With LC-ωPBE-D3(BJ)/SMD//B3LYP-D4, we obtain for Si-H cleavage by OH⁻(aq) in Si(OH)3-H (3 additional explicit water molecules, 1 M etchant, associative mechanism) (remark: this method missed its lab check) a Gibbs energy of the reactant complex relative to the separated reactants (25 °C) of -1.1 kJ/mol, a Gibbs energy of the first transition state relative to the separated reactants (Si-O forms, 25 °C) of 45.7 kJ/mol, a Gibbs energy of the first intermediate relative to the separated reactants (adduct, 25 °C) of 18.2 kJ/mol, a Gibbs energy of the second transition state relative to the separated reactants (Si-H breaks, 25 °C) of 50.9 kJ/mol, a Gibbs energy of the second intermediate relative to the separated reactants (with the bond broken and a new group on the center, 25 °C) of 11.4 kJ/mol and a Gibbs energy of the third transition state relative to the separated reactants (H transfer, 25 °C) of 14.3 kJ/mol. With PBE0-D3(BJ)/SMD//B3LYP-D4, we obtain for the aqueous oxidation of the Si-H bond of Si(OSiH3)3-H (a cluster model of silicon's native oxide) by H2O2 with HF (stepwise oxidation mechanism, with 3 additional explicit waters, etchant as a preformed complex at 1 M) (remark: this method missed its lab check) a Gibbs energy of the reactant complex relative to the separated reactants (25 °C) of 32.6 kJ/mol, a Gibbs energy of the intermediate relative to the separated reactants (adduct, 25 °C) of 80.8 kJ/mol, a Gibbs energy of the second transition state relative to the separated reactants (H-O forms, Si-H breaks, O-O breaks and H transfer, 25 °C) of 103.0 kJ/mol and a Gibbs energy of the product complex relative to the separated reactants (25 °C) of -426.0 kJ/mol. Calculations on the aqueous cleavage of the Al-O bond of Al(OH)2(H2O)-OSi(OH)3 (a cluster model of a silicate of Al) by Cl⁻ (3 further explicit waters, etchant at 1 mol/L, a path on which the metal first binds the new group) with LC-ωPBE-D3(BJ)/SMD//B3LYP-D4 (remark: this method missed its lab check; includes the metal's uptake of water; the metal may hold too few waters; forms with a further bridge, which can be much lower, were left out) yield a Gibbs energy of the reactant complex relative to the separated reactants (25 °C) of -18.8 kJ/mol, a Gibbs energy of the first transition state relative to the separated reactants (Al-Cl forms and H transfer, 25 °C) of 32.2 kJ/mol, a Gibbs energy of the intermediate relative to the separated reactants (with the bond whole and a new group other than water on the metal, 25 °C) of 19.4 kJ/mol, a Gibbs energy of the second transition state relative to the separated reactants (Al-O breaks, 25 °C) of 35.0 kJ/mol and a Gibbs energy of the product complex relative to the separated reactants (25 °C) of 10.0 kJ/mol. With ωB97M-V/C-PCM//B3LYP-D4, we obtain for the aqueous cleavage of the Si-Si bond of Si(SiH3)F2-SiH3 (a cluster model of silicon) by acid hydrolysis with H3O⁺ (3 further explicit waters, etchant at 1 mol/L, direct path with no adduct) (remark: this method missed its lab check; probably too high, as the hydronium must stay beside the bond) a Gibbs energy of the reactant complex relative to the separated reactants (25 °C) of 43.6 kJ/mol, a Gibbs energy of the transition state relative to the separated reactants (Si-O forms, Si-Si breaks and H transfer, 25 °C) of 174.9 kJ/mol and a Gibbs energy of the product complex relative to the separated reactants (25 °C) of -66.8 kJ/mol. With PBE0-D3(BJ)/SMD//B3LYP-D4, we obtain for Al-N bond breaking by H2O, with assistance from NH3, in the water-solvated Al(OH)2(H2O)-NHAl(OH)2(H2O) cluster model of AlN (extra explicit H2O: 3, etchant: 1 mol/L, reaction type: hydrolysis) (remark: this method missed its lab check; includes the metal's uptake of water; the metal may hold too few waters; forms with a further bridge, which can be much lower, were left out) a Gibbs energy of the reactant complex relative to the separated reactants (25 °C) of -30.4 kJ/mol, a Gibbs energy of the transition state relative to the separated reactants (Al-N breaks and H transfer, 25 °C) of 25.6 kJ/mol and a Gibbs energy of the product complex relative to the separated reactants (25 °C) of -67.8 kJ/mol. Calculations on the HF2⁻-induced splitting of the Si–N bond of the water-solvated silicon nitride cluster Si(NH2)2F-NHSiH3 (3 additional explicit water molecules, 1 M etchant, associative mechanism) with LC-ωPBE-D3(BJ)/SMD//B3LYP-D4 (remark: this method missed its lab check) yield a Gibbs energy of the reactant complex relative to the separated reactants (25 °C) of 26.2 kJ/mol, a Gibbs energy of the first transition state relative to the separated reactants (Si-F forms, 25 °C) of 40.9 kJ/mol, a Gibbs energy of the first intermediate relative to the separated reactants (adduct, 25 °C) of -32.2 kJ/mol, a Gibbs energy of the second transition state relative to the separated reactants (Si-F forms, 25 °C) of 20.3 kJ/mol, a Gibbs energy of the second intermediate relative to the separated reactants (adduct, 25 °C) of -7.5 kJ/mol and a Gibbs energy of the third transition state relative to the separated reactants (H transfer, 25 °C) of 7.4 kJ/mol. Calculations on Si-Si bond cleavage in Si(SiH3)2(OH)-SiH3 (a cluster model of silicon) by F⁻ in aqueous solution (4 additional explicit water molecules, 1 M etchant, associative mechanism) with r2SCAN-D4/SMD//B3LYP-D4 (remark: this method missed its lab check) yield a Gibbs energy of the reactant complex relative to the separated reactants (25 °C) of 11.4 kJ/mol, a Gibbs energy of the first transition state relative to the separated reactants (Si-F forms, 25 °C) of 45.7 kJ/mol, a Gibbs energy of the intermediate relative to the separated reactants (adduct, 25 °C) of 30.6 kJ/mol, a Gibbs energy of the second transition state relative to the separated reactants (Si-Si breaks and H transfer, 25 °C) of 68.1 kJ/mol and a Gibbs energy of the product complex relative to the separated reactants (25 °C) of -59.5 kJ/mol. Calculations on Si–N bond rupture upon NH3 attack on the silicon nitride model compound Si(NHSiH3)2(OH)-NHSiH3 in aqueous media (3 additional explicit water molecules, 1 M etchant, associative mechanism) with LC-ωPBE-D3(BJ)/SMD//B3LYP-D4 (remark: this method missed its lab check) yield a Gibbs energy of the reactant complex relative to the separated reactants (25 °C) of 23.4 kJ/mol, a Gibbs energy of the first transition state relative to the separated reactants (Si-N forms, 25 °C) of 88.4 kJ/mol, a Gibbs energy of the intermediate relative to the separated reactants (adduct, 25 °C) of 76.5 kJ/mol and a Gibbs energy of the product complex relative to the separated reactants (25 °C) of 30.9 kJ/mol. With ωB97M-V/SMD//B3LYP-D4, we obtain for the aqueous cleavage of the Ge-H bond of GeH2(SiH3)-H (a cluster model of SiGe) by HF (3 further explicit waters, etchant at 1 mol/L, direct path with no adduct) (remark: this method missed its lab check) a Gibbs energy of the reactant complex relative to the separated reactants (25 °C) of 29.4 kJ/mol, a Gibbs energy of the transition state relative to the separated reactants (Ge-F forms, Ge-H breaks and 4 H transfers, 25 °C) of 146.3 kJ/mol and a Gibbs energy of the product complex relative to the separated reactants (25 °C) of 14.3 kJ/mol. With ωB97M-V/C-PCM//B3LYP-D4, we obtain for the breaking of the Ga-O bond in [Ga(OH)3-OSi(OH)3]⁻ (a model cluster for gallium silicate) by HCl in aqueous solution (extra explicit H2O: 3, etchant: 1 mol/L, preassociated, pathway: metal binds incoming ligand first) (remark: this method missed its lab check; includes the metal's uptake of water; the metal may hold too few waters; forms with a further bridge, which can be much lower, were left out) a Gibbs energy of the reactant complex relative to the separated reactants (25 °C) of -46.6 kJ/mol, a Gibbs energy of the intermediate relative to the separated reactants (with the bond whole and a new group other than water on the metal, 25 °C) of -63.6 kJ/mol, a Gibbs energy of the second transition state relative to the separated reactants (Ga-O breaks and H transfer, 25 °C) of -24.4 kJ/mol and a Gibbs energy of the product complex relative to the separated reactants (25 °C) of -48.1 kJ/mol. Calculations on the aqueous SiH3-GeH3 + OH⁻ reaction (Si–Ge cleavage, SiGe cluster model) (3 additional explicit water molecules, 1 M etchant, associative mechanism) with DLPNO-CCSD(T)/CBS//B3LYP-D4 plus ωB97M-V/SMD solvation (remark: this method missed its lab check) yield a Gibbs energy of the reactant complex relative to the separated reactants (25 °C) of 33.2 kJ/mol, a Gibbs energy of the first transition state relative to the separated reactants (Si-O forms, 25 °C) of 58.2 kJ/mol, a Gibbs energy of the first intermediate relative to the separated reactants (adduct, 25 °C) of 20.0 kJ/mol, a Gibbs energy of the second intermediate relative to the separated reactants (with the bond broken and a new group on the center, 25 °C) of 7.3 kJ/mol, a Gibbs energy of the third transition state relative to the separated reactants (H transfer, 25 °C) of 15.0 kJ/mol and a Gibbs energy of the product complex relative to the separated reactants (25 °C) of -66.6 kJ/mol. With ωB97M-V/C-PCM//B3LYP-D4, we obtain for the Si–N bond-breaking reaction of Si(OH)3-NHSiH3 (a cluster representing silicon nitride) with HF and H3PO4 in water (microsolvated by 3 additional H2O, c(preassociated etchant) = 1 mol/L, associative path) (remark: this method missed its lab check) a Gibbs energy of the reactant complex relative to the separated reactants (25 °C) of 26.7 kJ/mol, a Gibbs energy of the first transition state relative to the separated reactants (Si-F forms, 25 °C) of 49.1 kJ/mol, a Gibbs energy of the intermediate relative to the separated reactants (adduct, 25 °C) of 2.7 kJ/mol and a Gibbs energy of the product complex relative to the separated reactants (25 °C) of -47.9 kJ/mol. With ωB97M-V/C-PCM//B3LYP-D4, we obtain for Ge–Si bond cleavage in Ge(SiH3)2(OH)-SiH3 (a cluster model of SiGe) by F⁻ in aqueous solution (3 additional explicit water molecules, 1 M etchant, associative mechanism) (remark: this method missed its lab check) a Gibbs energy of the reactant complex relative to the separated reactants (25 °C) of 23.1 kJ/mol, a Gibbs energy of the first intermediate relative to the separated reactants (adduct, 25 °C) of 32.6 kJ/mol, a Gibbs energy of the second transition state relative to the separated reactants (Ge-Si breaks, 25 °C) of 136.0 kJ/mol, a Gibbs energy of the second intermediate relative to the separated reactants (with the bond broken and a new group on the center, 25 °C) of 122.2 kJ/mol, a Gibbs energy of the third transition state relative to the separated reactants (H transfer, 25 °C) of 134.7 kJ/mol and a Gibbs energy of the product complex relative to the separated reactants (25 °C) of 22.5 kJ/mol. With ωB97M-V/C-PCM//B3LYP-D4, we obtain for the aqueous cleavage of the Ge-H bond of Ge(GeH3)2(SiH3)-H (a cluster model of SiGe) by water (3 further explicit waters, in pure water, direct path with no adduct) (remark: this method missed its lab check) a Gibbs energy of the reactant complex relative to the separated reactants (25 °C) of 34.9 kJ/mol, a Gibbs energy of the transition state relative to the separated reactants (Ge-O forms, Ge-H breaks and 4 H transfers, 25 °C) of 212.4 kJ/mol and a Gibbs energy of the product complex relative to the separated reactants (25 °C) of 35.9 kJ/mol. Calculations on the aqueous cleavage of the Si-O bond of Si(OSiH3)(OH)2-OSiH3 (a cluster model of SiO2) by water (helped by NH4⁺) (3 additional explicit water molecules, 1 M etchant, associative mechanism) with PBE0-D3(BJ)/SMD//B3LYP-D4 (remark: this method missed its lab check) yield a Gibbs energy of the reactant complex relative to the separated reactants (25 °C) of 13.4 kJ/mol, a Gibbs energy of the first intermediate relative to the separated reactants (adduct, 25 °C) of 66.0 kJ/mol, a Gibbs energy of the second transition state relative to the separated reactants (H transfer, 25 °C) of 89.4 kJ/mol, a Gibbs energy of the second intermediate relative to the separated reactants (adduct, 25 °C) of 87.6 kJ/mol, a Gibbs energy of the third intermediate relative to the separated reactants (adduct, 25 °C) of 76.5 kJ/mol and a Gibbs energy of the fourth transition state relative to the separated reactants (Si-O breaks, 25 °C) of 80.7 kJ/mol. With r2SCAN-D4/SMD//B3LYP-D4, we obtain for the aqueous WO2(OH)-OWO2OH + OH⁻ reaction (W–O cleavage, WO3 cluster model) (no further explicit waters, etchant at 1 mol/L, hydrolysis) (remark: this method missed its lab check; includes the metal's uptake of water; the metal may hold too few waters; with so few waters the separated reactants lie too high, so the etchant seems too reactive; forms with a further bridge, which can be much lower, were left out) a Gibbs energy of the reactant complex relative to the separated reactants (25 °C) of -153.3 kJ/mol, a Gibbs energy of the transition state relative to the separated reactants (W-O breaks, 25 °C) of -135.0 kJ/mol and a Gibbs energy of the product complex relative to the separated reactants (25 °C) of -140.0 kJ/mol.